r²SCAN run on Hf2NbSb2 (space group No. 129) finished: net magnetic moment μ = 0.00 μ_B/atom
r2SCANh run on Sr2AgAsI2 (space group No. 194) finished: net magnetic moment μ = 0.00 μ_B/atom
r2SCAN+rVV10 run on Cu2CdSiTe2Se2 (space group No. 42) finished: net magnetic moment μ = 0.00 μ_B/atom
r²SCAN run on PdAg (space group R-3m) finished: net magnetic moment μ = 0.00 μ_B/atom
GGA-PBEsol run on CsMg2Au4 (space group P4/mmm) finished: net magnetic moment μ = 0.00 μ_B/atom
r²SCAN run on CsAlAs2S5 (space group No. 1) finished: net magnetic moment μ = 0.00 μ_B/atom
r²SCAN run on NaMg15Hf15CrB64 (space group No. 191) (remark: the magnetic order is undecided) finished: net magnetic moment μ = 0.02 μ_B/atom
r²SCAN run on MgNi6SnN2 (space group No. 225) finished: net magnetic moment μ = 0.00 μ_B/atom
r2SCAN+rVV10 run on NaNbMo2S6 (space group No. 147) finished: net magnetic moment μ = 0.00 μ_B/atom
r²SCAN run on ThHfO4 (space group No. 115) finished: net magnetic moment μ = 0.00 μ_B/atom
r²SCAN run on CaCu3Ti4O12 (calcium copper titanate) (space group No. 204) finished: net magnetic moment μ = 0.00 μ_B/atom
HSEsol run on Li2Mg3SnP4 (space group No. 121) finished: net magnetic moment μ = 0.00 μ_B/atom
r2SCAN+rVV10 run on CuBSe2 (space group No. 33) finished: net magnetic moment μ = 0.00 μ_B/atom
r²SCAN run on CuGa3TeS4 (space group No. 1) finished: net magnetic moment μ = 0.00 μ_B/atom
r²SCAN run on Mg2Ti3Pd19Au4 (space group C2/m) finished: net magnetic moment μ = 0.00 μ_B/atom
r²SCAN run on TaW2 (space group No. 164) finished: net magnetic moment μ = 0.00 μ_B/atom
r²SCAN run on Y2TeSe2 (space group No. 166) finished: net magnetic moment μ = 0.00 μ_B/atom
r2SCAN+rVV10 run on KSiTe2 (space group No. 86) finished: net magnetic moment μ = 0.00 μ_B/atom
HSE06+D3 run on BaS (barium sulfide) (space group No. 63) finished: net magnetic moment μ = 0.00 μ_B/atom
r2SCAN+U run on Cr3SbO6 (space group No. 13) finished: net magnetic moment μ = 0.00 μ_B/atom
r2SCAN+rVV10 run on In6Al6SbAs11 (space group No. 17) finished: net magnetic moment μ = 0.00 μ_B/atom
r²SCAN run on W7Fe12Ga6 (space group R-3m) finished: net magnetic moment μ = 1.14 μ_B/atom
r²SCAN run on BiAsO3 (space group No. 14) finished: net magnetic moment μ = 0.00 μ_B/atom
r²SCAN run on Ga3AsS3 (space group No. 31) finished: net magnetic moment μ = 0.00 μ_B/atom